| compound | space group | system | method | remark | result |
|---|---|---|---|---|---|
| Hf6ScN8 | Fm-3m, no. 225 | neutral scandium-on-hafnium antisite defect, pure-element reservoirs, 30-atom supercell | HSE06 | doubtful: it includes the strain energy of another functional's geometry | formation energy -0.30 eV |
| Ge2Si(1 0 0) slab | P2_1, no. 4 | slab thickness 11.7 Å, H-passivated | r2SCAN | - | electron affinity 3.67 eV |